Sc₄CS₃ (space group I4/mmm) by DFT (PBEsol) => lowest optical phonon frequency at Γ (imaginary shown as negative) 119.9 1/cm
Cr2CoGe (space group F-43m) by MACE-MPA-0 (machine-learned potential) => lowest optical phonon frequency at Γ (imaginary shown as negative) 172.0 1/cm
MgTiAuAg (space group F4̄3m) by DFT (PBEsol) => lowest optical phonon frequency at Γ (imaginary shown as negative) 85.78 1/cm
BaYNO (space group Pca2₁) by DFT (PBEsol) => lowest optical phonon frequency at Γ (imaginary shown as negative) 41.02 1/cm
TaFeGe (space group P6̄2m) by SevenNet-0 (machine-learned potential) => lowest optical phonon frequency at Γ (imaginary shown as negative) 61.07 1/cm
TiV₂Ru (space group F4̄3m) by PET-OMAD-S (machine-learned potential) => lowest optical phonon frequency at Γ (imaginary shown as negative) 226.4 1/cm
W₅Ir₄Ni (space group P4/mmm) by DFT (PBEsol) => lowest optical phonon frequency at Γ (imaginary shown as negative) 53.01 1/cm
BaTeSe₂ (space group C2/c) by PET-OMat-S (machine-learned potential) => lowest optical phonon frequency at Γ (imaginary shown as negative) 47.01 1/cm
YSc₂Al₆ (space group P6/mmm) by DFT (PBEsol) => lowest optical phonon frequency at Γ (imaginary shown as negative) 139.0 1/cm
Ca2AgN (space group Cmcm) by DFT (PBEsol) => lowest optical phonon frequency at Γ (imaginary shown as negative) 56.43 1/cm
BaMgAgGe₂ (space group I4̄m2) by PET-OMAD-S (machine-learned potential) => lowest optical phonon frequency at Γ (imaginary shown as negative) 58.77 1/cm
FeCoPdNi (space group P4mm) by PET-OMat-S (machine-learned potential) => lowest optical phonon frequency at Γ (imaginary shown as negative) 112.0 1/cm
Al₂PAs (space group P6̄m2) by DFT (PBEsol) => lowest optical phonon frequency at Γ (imaginary shown as negative) 178.6 1/cm
TiVMo₂N₄ (space group P3m1) by MACE-MPA-0 (machine-learned potential) => lowest optical phonon frequency at Γ (imaginary shown as negative) 104.1 1/cm
Sr₂GaSbP (space group P2₁/m) by MACE-MPA-0 (machine-learned potential) => lowest optical phonon frequency at Γ (imaginary shown as negative) 46.26 1/cm
CaCu₂GaGe (space group Imm2) by MACE-MPA-0 (machine-learned potential) => lowest optical phonon frequency at Γ (imaginary shown as negative) 73.82 1/cm
In₅PAs₂Sb₂ (space group I4̄m2) by DFT (PBEsol) => lowest optical phonon frequency at Γ (imaginary shown as negative) 28.83 1/cm
TaNb₂VC₂ (space group P3m1) by DFT (PBEsol) => lowest optical phonon frequency at Γ (imaginary shown as negative) 71.64 1/cm
Ti₄InSiC₂ (space group P6̄m2) by DFT (PBEsol) => lowest optical phonon frequency at Γ (imaginary shown as negative) 83.42 1/cm
CsKPdH₂ (space group I4mm) by DFT (PBEsol) => lowest optical phonon frequency at Γ (imaginary shown as negative) 41.48 1/cm
CsCNSe (space group Pnma) by DFT (PBEsol) => lowest optical phonon frequency at Γ (imaginary shown as negative) 30.97 1/cm
K₂TiBr₄I₂ (space group C2/m) by PET-OMat-S (machine-learned potential) => lowest optical phonon frequency at Γ (imaginary shown as negative) -26.64 1/cm
KLi₂SbSe₄ (space group I4̄2m) by DFT (PBEsol) => lowest optical phonon frequency at Γ (imaginary shown as negative) 44.90 1/cm
In₂GaTe₃ (space group I4/mmm) by DFT (PBEsol) => lowest optical phonon frequency at Γ (imaginary shown as negative) 32.12 1/cm